First-principles data

r2SCAN with spin-orbit coupling run on CsK3HgS2 (P3m1) finished: r2SCAN spin splitting at the valence band maximum = 7 meV, r2SCAN Rashba coefficient α_R at the valence band maximum = 0.09 eV Å, r²SCAN VB-edge uniaxial spin fraction = 100 %, overall uniaxial spin fraction at the valence band maximum in r²SCAN = 59 %, spin splitting at the bottom of the conduction band with the r2SCAN meta-GGA = 8 meV
r2SCAN with spin-orbit coupling run on Li2LaSbTe4 (C2) finished: r2SCAN spin splitting at the valence band maximum = 161 meV, r2SCAN Rashba coefficient α_R at the valence band maximum = 1.25 eV Å, r²SCAN VB-edge uniaxial spin fraction = 88 %, overall uniaxial spin fraction at the valence band maximum in r²SCAN = 87 %, spin splitting at the bottom of the conduction band with the r2SCAN meta-GGA = 100 meV
r2SCAN with spin-orbit coupling run on TlGeI2Cl (Cc) finished: r2SCAN spin splitting at the valence band maximum = 1 meV, r2SCAN Rashba coefficient α_R at the valence band maximum = 0.25 eV Å, r²SCAN VB-edge uniaxial spin fraction = 90 %, overall uniaxial spin fraction at the valence band maximum in r²SCAN = 90 %, spin splitting at the bottom of the conduction band with the r2SCAN meta-GGA = 3 meV
r2SCAN with spin-orbit coupling run on BiSCl (Pnma) finished: r2SCAN spin splitting at the valence band maximum = 0.000 meV, r2SCAN Rashba coefficient α_R at the valence band maximum = 0.00 eV Å, spin splitting at the bottom of the conduction band with the r2SCAN meta-GGA = 0.000 meV, r²SCAN conduction-band-edge Rashba constant = 0.00 eV Å, valley splitting at the valence band maximum (r2SCAN) = 0.000 meV
r2SCAN with spin-orbit coupling run on PbBiO2Cl (I4mm) finished: r2SCAN spin splitting at the valence band maximum = 8 meV, spin splitting at the bottom of the conduction band with the r2SCAN meta-GGA = 89 meV, r²SCAN conduction-band-edge Rashba constant = 1.00 eV Å, r²SCAN single-axis weight of the spin polarisation at the bottom of the conduction band = 50 %, overall single-axis fraction of the CBM spin texture (r2SCAN) = 50 %
r2SCAN with spin-orbit coupling run on Bi2CdSnO6 (R3) finished: r2SCAN spin splitting at the valence band maximum = 6 meV, spin splitting at the bottom of the conduction band with the r2SCAN meta-GGA = 339 meV, r²SCAN conduction-band-edge Rashba constant = 1.07 eV Å, r²SCAN single-axis weight of the spin polarisation at the bottom of the conduction band = 68 %, overall single-axis fraction of the CBM spin texture (r2SCAN) = 68 %
r2SCAN with spin-orbit coupling run on Li2LaSbS4 (C2) finished: r2SCAN spin splitting at the valence band maximum = 25 meV, r2SCAN Rashba coefficient α_R at the valence band maximum = 0.61 eV Å, r²SCAN VB-edge uniaxial spin fraction = 86 %, overall uniaxial spin fraction at the valence band maximum in r²SCAN = 86 %, spin splitting at the bottom of the conduction band with the r2SCAN meta-GGA = 93 meV
r2SCAN with spin-orbit coupling run on BePo (P63mc) finished: r2SCAN spin splitting at the valence band maximum = 0.000 meV, r2SCAN Rashba coefficient α_R at the valence band maximum = 0.00 eV Å, spin splitting at the bottom of the conduction band with the r2SCAN meta-GGA = 4 meV, valley splitting at the valence band maximum (r2SCAN) = 0.000 meV